First-principles data

| crystal | method | remark | log10 of the desorption rate constant in s⁻¹ at 200 °C | log10 of the desorption rate constant in s⁻¹ at 300 °C | log10 of the desorption rate constant in s⁻¹ at 400 °C |
|---|---|---|---|---|---|
| HCN on Ir(111) | detailed balance with unit sticking on rev-vdW-DF2 | this method missed its lab check on binding energies | 2.4 | 5.0 | 6.7 |
| SiH₃Cl adsorbed on the Si/Ti-terminated Ti₅Si₃(0001) surface | detailed balance with unit sticking on rev-vdW-DF2 | this method missed its lab check on binding energies; the program warned about an electronic state | -10.9 | -6.1 | -2.8 |
| TiBr₃ adsorbed on the N/Ti-terminated TiN(100) surface | detailed balance with unit sticking on optB88-vdW//rev-vdW-DF2 | the same calculation in rev-vdW-DF2 missed its lab check on binding energies | -18.0 | -11.8 | -7.4 |
| CH₃CH(CH₃)CH(CH₃)CH₃ on Ru(101̄1) | detailed balance with unit sticking on optB88-vdW//rev-vdW-DF2 | the same calculation in rev-vdW-DF2 missed its lab check on binding energies | 6.7 | 8.3 | 9.4 |
| CO₂ on Co(0001) | detailed balance with unit sticking on rev-vdW-DF2 | this method missed its lab check on binding energies | 12.5 | 12.6 | 12.7 |
| MoO₂Br₂ on Mo(321) | detailed balance with unit sticking on r²SCAN+rVV10//rev-vdW-DF2 | the same calculation in rev-vdW-DF2 missed its lab check on binding energies; some starts fell apart, so it may be short-lived | -57.3 | -44.2 | -35.0 |
| SiCl₃CH₂CHCH₂ adsorbed on the Co/Si-terminated CoSi(100) surface | detailed balance with unit sticking on optB88-vdW//rev-vdW-DF2 | the same calculation in rev-vdW-DF2 missed its lab check on binding energies; an adsorbed state has a lower form, perhaps behind a barrier | 2.4 | 5.3 | 7.3 |
| atomic I adsorbed on Hf/N-terminated HfN(100) | detailed balance with unit sticking on r²SCAN+rVV10//rev-vdW-DF2 | the same calculation in rev-vdW-DF2 missed its lab check on binding energies; the program warned about an electronic state | -28.9 | -21.4 | -16.2 |
| atomic Cl adsorbed on Si-terminated PtSi(011) (axes b < a < c) | detailed balance with unit sticking on r²SCAN+rVV10//rev-vdW-DF2 | the same calculation in rev-vdW-DF2 missed its lab check on binding energies | -28.0 | -20.6 | -15.5 |
| adsorbed CH₃Cl on Si-terminated C54-TiSi₂(111) | detailed balance with unit sticking on optB88-vdW//rev-vdW-DF2 | the same calculation in rev-vdW-DF2 missed its lab check on binding energies | 12.1 | 12.5 | 12.8 |
| CH₃CHCH₂ adsorbed on the Si-terminated (101̄1) surface of hexagonal MoSi₂ | detailed balance with unit sticking on r²SCAN+rVV10//rev-vdW-DF2 | the same calculation in rev-vdW-DF2 missed its lab check on binding energies | 1.2 | 4.1 | 6.1 |
| CH₃I on Al-terminated gamma-TiAl(110) | detailed balance with unit sticking on rev-vdW-DF2 | this method missed its lab check on binding energies | 10.9 | 11.5 | 11.9 |
| CH₃C(CH₂)NH₂ surface species on a NiSi₂(111) slab with silicon termination | detailed balance with unit sticking on optB88-vdW//rev-vdW-DF2 | the same calculation in rev-vdW-DF2 missed its lab check on binding energies | 5.6 | 7.6 | 8.9 |
| HBr on W(110) | detailed balance with unit sticking on r²SCAN+rVV10//rev-vdW-DF2 | the same calculation in rev-vdW-DF2 missed its lab check on binding energies | 9.3 | 10.1 | 10.7 |
| HF adsorbed on Al-terminated Al3Ta(110) | detailed balance with unit sticking on optB88-vdW//rev-vdW-DF2 | the same calculation in rev-vdW-DF2 missed its lab check on binding energies | 10.7 | 11.2 | 11.5 |
| CO surface species on a TaSi₂(101̄2) slab with silicon termination | detailed balance with unit sticking on RPBE//rev-vdW-DF2 | the same calculation in rev-vdW-DF2 missed its lab check on binding energies | 5.4 | 7.1 | 8.4 |